[G0W0 from r²SCAN] Zn2WO4 (Imm2), gap: G0W0, wavelength: 248, thickness: 500: calculated G0W0 band gap used for the scissor correction of the spectrum = 1.87 eV
[G0W0 from r²SCAN] Na2MgSnTe4 (sodium magnesium tin telluride) (#121): calculated G0W0 band gap used for the scissor correction of the spectrum = 1.67 eV, calculated Eg^QP (G₀W₀) = 1.67 eV
[G0W0 from r²SCAN] MgGa2SiN4 (Pmn21): calculated G0W0 band gap used for the scissor correction of the spectrum = 4.94 eV, calculated Eg^QP (G₀W₀) = 4.94 eV
[G0W0 from r²SCAN] Si2BP (I-42d): calculated G0W0 band gap used for the scissor correction of the spectrum = 1.07 eV, calculated Eg^QP (G₀W₀) = 1.07 eV